Compound & Case & Method & Remark & Isotropic ²⁷Al HFCC [MHz] & ²⁷Al anisotropic hyperfine constant b (A∥ = a + 2b) [MHz] \\
\hline
aluminum nitride & S atom occupying a N lattice site (SN), charge 0, spin 1/2, about Cs symmetry, nucleus: Al with 4 N at 1.86 to 1.90 Å, 4.99 Å from the atom with the most spin, mean of 2 alike & PBEsol on HSE06 geometries & the isotropic part lacks core polarization & 46.1 & 1.11 \\
alpha-aluminum oxide & C–Zr defect pair (CAl–ZrAl), charge -1, spin 1/2, about C1 symmetry, nucleus: Al with 6 O at 1.81 to 2.04 Å, 3.13 Å from the atom with the most spin & PBEsol on HSE06 geometries & this charge is never the stable one; the isotropic part lacks core polarization & 22.4 & 1.85 \\